Calculated properties

- aqueous [Cu(NH₃)(OH)] complex, linear, singlet: ωB97M-V/SMD//B3LYP-D4 with no outer waters HOMO energy level (E_HOMO) -8.851 eV, LUMO energy (may be a diffuse state) 0.802 eV, gas-to-solution transfer energy (continuum solvent model) -96.5 kJ mol⁻¹, dipole magnitude 10.01 D